Calculated properties

[ωB97M-V/SMD//B3LYP-D4] cleavage of the Zn–O bond of the Zn(OH)(H₂O)₂–OSn(OH)₃ cluster by H₃PO₄ in aqueous solution (model of In, Ga, Zn or Sn oxide, e.g. IGZO or ITO), 1 M etchant, 3 more waters treated explicitly, bond from the metal to the incoming group forms first (remark: this method missed its lab check; the metal has fewer neighbors than in many solids, so may react far more easily than its film; the metal may hold too few waters; ωB97M-V's barriers on metals are below measured ones; forms with a further bridge, which can be much lower, were left out): gas-phase electronic part of the Gibbs energy barrier at 25 °C = 72.7 kJ/mol, continuum solvation part of the Gibbs energy barrier at 25 °C = -47.9 kJ/mol, zero-point part of the Gibbs energy barrier at 25 °C = -5.5 kJ/mol, thermal enthalpy part of the Gibbs energy barrier at 25 °C = -0.4 kJ/mol, entropic (-TΔS) part of the Gibbs energy barrier at 25 °C = -2.3 kJ/mol
[ωB97M-V/SMD//B3LYP-D4] aqueous cleavage of the Si-P bond of SiH2(OH)-PH2 (a cluster model of phosphorus-doped silicon) by F⁻ with NH4⁺, extra explicit H2O: 3, etchant: 1 mol/L, preassociated, mechanism: associative (remark: this method missed its lab check): gas-phase electronic part of the Gibbs energy barrier at 25 °C = 0.5 kJ/mol, continuum solvation part of the Gibbs energy barrier at 25 °C = -9.5 kJ/mol, zero-point part of the Gibbs energy barrier at 25 °C = 4.2 kJ/mol, thermal enthalpy part of the Gibbs energy barrier at 25 °C = 0.8 kJ/mol, entropic (-TΔS) part of the Gibbs energy barrier at 25 °C = 47.0 kJ/mol
[ωB97M-V/SMD//B3LYP-D4] aqueous cleavage of the Si-Ge bond of Si(OH)2-Ge on an edge of a ten-atom cage cut from silicon and capped with H, as on a (100) face, with Si elsewhere (a cluster model of SiGe) by OH⁻, 3 additional explicit H₂O, etchant at 1 mol L⁻¹, associative reaction path (remark: this method missed its lab check; ωB97M-V's barriers for Ge and SiGe are far above those from measured etch rates): gas-phase electronic part of the Gibbs energy barrier at 25 °C = 24.2 kJ/mol, continuum solvation part of the Gibbs energy barrier at 25 °C = 28.5 kJ/mol, zero-point part of the Gibbs energy barrier at 25 °C = 0.2 kJ/mol, thermal enthalpy part of the Gibbs energy barrier at 25 °C = -5.2 kJ/mol, entropic (-TΔS) part of the Gibbs energy barrier at 25 °C = 12.7 kJ/mol
[ωB97M-V/SMD//B3LYP-D4] aqueous SiH₃-GeH₃ + HF + H₃O⁺ reaction (Si–Ge cleavage, SiGe cluster model), microsolvated by 3 additional H2O, c(preassociated etchant) = 1 mol/L, direct path without an adduct (remark: this method missed its lab check; ωB97M-V's barriers for Ge and SiGe are far above those from measured etch rates): gas-phase electronic part of the Gibbs energy barrier at 25 °C = 187.1 kJ/mol, continuum solvation part of the Gibbs energy barrier at 25 °C = -123.6 kJ/mol, zero-point part of the Gibbs energy barrier at 25 °C = 9.5 kJ/mol, thermal enthalpy part of the Gibbs energy barrier at 25 °C = 1.5 kJ/mol, entropic (-TΔS) part of the Gibbs energy barrier at 25 °C = 44.0 kJ/mol
[ωB97M-V/SMD//B3LYP-D4] aqueous oxidation of the Si-H bond of Si-H on the dimer of a nine-atom cage cut from Si(100) and capped with H (a cluster model of silicon) by ClO⁻, multistep oxidation in 1 M etchant with 3 extra explicit solvent waters (remark: this method missed its lab check; only the oxidant's O transfer was searched, and its Cl transfer may be much faster): gas-phase electronic part of the Gibbs energy barrier at 25 °C = -52.2 kJ/mol, continuum solvation part of the Gibbs energy barrier at 25 °C = 80.2 kJ/mol, zero-point part of the Gibbs energy barrier at 25 °C = 3.3 kJ/mol, thermal enthalpy part of the Gibbs energy barrier at 25 °C = 0.5 kJ/mol, entropic (-TΔS) part of the Gibbs energy barrier at 25 °C = 57.7 kJ/mol
[ωB97M-V/SMD//B3LYP-D4] Si–O bond cleavage in Si(OH)₃-OSi(OH)₃ (a cluster model of SiO₂) by HF in aqueous solution, 1 extra explicit H2O, etchant concentration 1 mol/L, stepwise via adduct (remark: this method missed its lab check): gas-phase electronic part of the Gibbs energy barrier at 25 °C = -18.7 kJ/mol, continuum solvation part of the Gibbs energy barrier at 25 °C = 26.3 kJ/mol, zero-point part of the Gibbs energy barrier at 25 °C = 8.9 kJ/mol, thermal enthalpy part of the Gibbs energy barrier at 25 °C = -4.4 kJ/mol, entropic (-TΔS) part of the Gibbs energy barrier at 25 °C = 53.9 kJ/mol
[ωB97M-V/SMD//B3LYP-D4] B(OH)₂-OSi(OH)₃ + F⁻ reaction in water (B-O cleavage, borosilicate glass cluster model), 1 extra explicit H2O, etchant concentration 1 mol/L, stepwise via adduct (remark: this method missed its lab check; with so few waters the barrier may be far off): gas-phase electronic part of the Gibbs energy barrier at 25 °C = 86.9 kJ/mol, continuum solvation part of the Gibbs energy barrier at 25 °C = -6.0 kJ/mol, zero-point part of the Gibbs energy barrier at 25 °C = -3.3 kJ/mol, thermal enthalpy part of the Gibbs energy barrier at 25 °C = 0.3 kJ/mol, entropic (-TΔS) part of the Gibbs energy barrier at 25 °C = -1.2 kJ/mol
[ωB97M-V/SMD//B3LYP-D4] oxidative attack of HO₂⁻ on the Si–Si bond of the SiH(SiH₃)F–SiH₃ cluster model of Si in water, multistep oxidation in 1 M etchant with 3 extra explicit solvent waters (remark: this method missed its lab check; another of the molecules may react from a side branch more easily): gas-phase electronic part of the Gibbs energy barrier at 25 °C = 14.7 kJ/mol, continuum solvation part of the Gibbs energy barrier at 25 °C = 20.1 kJ/mol, zero-point part of the Gibbs energy barrier at 25 °C = -5.0 kJ/mol, thermal enthalpy part of the Gibbs energy barrier at 25 °C = -2.0 kJ/mol, entropic (-TΔS) part of the Gibbs energy barrier at 25 °C = 5.0 kJ/mol
[ωB97M-V/SMD//B3LYP-D4] Ta–O bond cleavage in TaO(OH)₂-OTaO(OH)₂ (a cluster model of Ta₂O₅) by H₃PO₄ in aqueous solution, 1 M etchant, 6 more waters treated explicitly, bond from the metal to the incoming group forms first (remark: this method missed its lab check; the metal has fewer neighbors than in many solids, so may react far more easily than its film; the metal may hold too few waters; ωB97M-V's barriers on metals are below measured ones; forms with a further bridge, which can be much lower, were left out): gas-phase electronic part of the Gibbs energy barrier at 25 °C = 71.8 kJ/mol, continuum solvation part of the Gibbs energy barrier at 25 °C = -9.3 kJ/mol, zero-point part of the Gibbs energy barrier at 25 °C = 2.5 kJ/mol, thermal enthalpy part of the Gibbs energy barrier at 25 °C = -2.5 kJ/mol, entropic (-TΔS) part of the Gibbs energy barrier at 25 °C = 4.2 kJ/mol
[ωB97M-V/SMD//B3LYP-D4] the aqueous cleavage of the Si-Ge bond of Si(OH)-Ge at a corner of a ten-atom cage cut from silicon and capped with H, as on a (111) face, with Si elsewhere (a cluster model of SiGe) by HF2⁻, 3 further explicit waters, etchant at 1 mol/L, associative path (remark: this method missed its lab check; rough, as its top isn't a saddle; ωB97M-V's barriers for Ge and SiGe are far above those from measured etch rates): gas-phase electronic part of the Gibbs energy barrier at 25 °C = -110.6 kJ/mol, continuum solvation part of the Gibbs energy barrier at 25 °C = 100.7 kJ/mol, zero-point part of the Gibbs energy barrier at 25 °C = 5.4 kJ/mol, thermal enthalpy part of the Gibbs energy barrier at 25 °C = 1.0 kJ/mol, entropic (-TΔS) part of the Gibbs energy barrier at 25 °C = 54.0 kJ/mol
[ωB97M-V/SMD//B3LYP-D4] aqueous-phase Si–Cl bond breaking by F⁻ attack on a Si(SiH₃)₃–Cl cluster representing silicon after halogen etching, 2 additional explicit H₂O, etchant at 1 mol L⁻¹, associative reaction path (remark: this method missed its lab check; rough, as its top isn't a saddle): gas-phase electronic part of the Gibbs energy barrier at 25 °C = -99.5 kJ/mol, continuum solvation part of the Gibbs energy barrier at 25 °C = 67.5 kJ/mol, zero-point part of the Gibbs energy barrier at 25 °C = 7.9 kJ/mol, thermal enthalpy part of the Gibbs energy barrier at 25 °C = 1.5 kJ/mol, entropic (-TΔS) part of the Gibbs energy barrier at 25 °C = 47.8 kJ/mol
[ωB97M-V/SMD//B3LYP-D4] Si-N bond breaking by aqueous NH₄⁺/HF₂⁻ etchant in the Si nitride model cluster Si(OH)₃-NHSi(OH)₃, extra explicit H2O: 3, etchant: 1 mol/L, preassociated, mechanism: associative (remark: this method missed its lab check; ωB97M-V's Si-N barriers are far below those from measured etch rates): gas-phase electronic part of the Gibbs energy barrier at 25 °C = -75.5 kJ/mol, continuum solvation part of the Gibbs energy barrier at 25 °C = 41.6 kJ/mol, zero-point part of the Gibbs energy barrier at 25 °C = 19.2 kJ/mol, thermal enthalpy part of the Gibbs energy barrier at 25 °C = -6.9 kJ/mol, entropic (-TΔS) part of the Gibbs energy barrier at 25 °C = 70.3 kJ/mol
[ωB97M-V/SMD//B3LYP-D4] F⁻-induced Y–O bond scission in the Y₂O₃ model cluster YCl₂(H₂O)-OY(OH)₂(H₂O) in water, 1 M etchant, 3 more waters treated explicitly, bond from the metal to the incoming group forms first (remark: this method missed its lab check; the metal has fewer neighbors than in many solids, so may react far more easily than its film; the metal may hold too few waters; ωB97M-V's barriers on metals are below measured ones; forms with a further bridge, which can be much lower, were left out): gas-phase electronic part of the Gibbs energy barrier at 25 °C = 8.5 kJ/mol, continuum solvation part of the Gibbs energy barrier at 25 °C = 42.9 kJ/mol, zero-point part of the Gibbs energy barrier at 25 °C = -0.8 kJ/mol, thermal enthalpy part of the Gibbs energy barrier at 25 °C = -4.7 kJ/mol, entropic (-TΔS) part of the Gibbs energy barrier at 25 °C = 8.1 kJ/mol
[ωB97M-V/SMD//B3LYP-D4] Si–O bond cleavage in Si(OSiH₃)(OH)F-OSiH₃ (SiO₂ cluster model) by OH⁻ and N(CH₃)₄⁺ in aqueous solution, extra explicit H2O: 3, etchant: 1 mol/L, preassociated, mechanism: associative (remark: this method missed its lab check): gas-phase electronic part of the Gibbs energy barrier at 25 °C = 29.6 kJ/mol, continuum solvation part of the Gibbs energy barrier at 25 °C = 17.6 kJ/mol, zero-point part of the Gibbs energy barrier at 25 °C = 0.9 kJ/mol, thermal enthalpy part of the Gibbs energy barrier at 25 °C = -8.0 kJ/mol, entropic (-TΔS) part of the Gibbs energy barrier at 25 °C = 18.8 kJ/mol
[ωB97M-V/SMD//B3LYP-D4] Si-O bond scission in SiF₃-OZr(OH)₃ (Zr silicate cluster model) by aqueous F⁻, 3 additional explicit H₂O, etchant at 1 mol L⁻¹, associative reaction path (remark: this method missed its lab check; the metal has fewer neighbors than in many solids, so may react far more easily than its film; the metal may hold too few waters; forms with a further bridge, which can be much lower, were left out): gas-phase electronic part of the Gibbs energy barrier at 25 °C = -5.0 kJ/mol, continuum solvation part of the Gibbs energy barrier at 25 °C = 47.6 kJ/mol, zero-point part of the Gibbs energy barrier at 25 °C = -3.0 kJ/mol, thermal enthalpy part of the Gibbs energy barrier at 25 °C = 0.7 kJ/mol, entropic (-TΔS) part of the Gibbs energy barrier at 25 °C = -1.6 kJ/mol
[ωB97M-V/SMD//B3LYP-D4] aqueous silicon–hydrogen bond oxidation in the SiH₂(SiH₃)–H cluster model of Si with H₂SO₅ as the oxidizer, 3 extra explicit H2O, preassociated etchant at 1 mol/L, concerted oxidation (remark: this method missed its lab check; B3LYP-D4 and ωB97M-V disagree, so the saddle may be misplaced; probably too high, as this functional overestimates saddles with a long O-O bond): gas-phase electronic part of the Gibbs energy barrier at 25 °C = 107.6 kJ/mol, continuum solvation part of the Gibbs energy barrier at 25 °C = 2.7 kJ/mol, zero-point part of the Gibbs energy barrier at 25 °C = -8.8 kJ/mol, thermal enthalpy part of the Gibbs energy barrier at 25 °C = 4.9 kJ/mol, entropic (-TΔS) part of the Gibbs energy barrier at 25 °C = 36.6 kJ/mol